Simulation summary

When YGeTe3 (Cmc2_1) (temperature: 300, mass of: Ge, mass: 207.0) is calculated with Boltzmann equation in r2SCAN+rVV10, with Ge's mass set to 207, the share of κ_lat due to interband phonon tunnelling at 300 K (r2SCAN, Boltzmann equation, mass substitution on one element) is 2.70 %, the relative weight of four-phonon processes in the scattering of heat-conducting phonons at 300 K after changing the mass of one atomic species (r2SCAN Boltzmann transport) is 7.1 %, the phonon mean free path at 50% cumulative lattice thermal conductivity at 300 K (BTE, r2SCAN, one element's mass changed) is 86.5 nm, the r2SCAN phonon thermal conductivity in the a direction at 300 K from Boltzmann transport theory with one element's mass artificially altered is 3.38 W/m-K, the phonon thermal conductivity along the b axis at T = 300 K from r²SCAN Boltzmann transport calculations with the mass of one atomic species modified is 3.42 W/m-K and the κph ∥ c (300 K, phonon BTE, DFT-r2SCAN, modified mass for one element) is 0.91 W/m-K.
We ran r2SCAN on a ScAu3(213) slab (I4/mmm) and found that its electron work function is 4.5 eV.
When a (01-13)-oriented surface of bismuth telluride bromide (BiTeBr) (P3m1) is calculated with r2SCAN+rVV10 (remark: may be polar), the surface energy γ is 0.4 J/m².
When Sc2SiSe (Cmcm) is calculated with r2SCAN, from the optical spectrum, the free-carrier plasma energy is 3.00 eV.